Computed values

the reaction Mo(PhEt)2* → Mo(cyclo[C(CHCH3)CHCHCHCHCH])(PhEt)* + H* on Mo(110) precovered with 9.1 O per nm² (1.75 nm² cell, PhEt: ethylbenzene) was studied in optB88-vdW//rev-vdW-DF2 (remark: the same calculation in rev-vdW-DF2 missed its lab check on clean surfaces' barriers; any barrier to entering the layer is left out), where its energy of the transition state relative to the gas-phase reactant equals -0.98 eV.
the reaction Ru(PhEt)(chd)* → Ru(PhEt)* + chd* on Ru(0001) precovered with 5.0 O per nm² (1.59 nm² cell, PhEt: ethylbenzene, chd: 1,3-cyclohexadiene) was studied in RPBE//rev-vdW-DF2 (remark: DFT didn't follow the whole path), where its energy of the transition state relative to the gas-phase reactant equals 4.97 eV.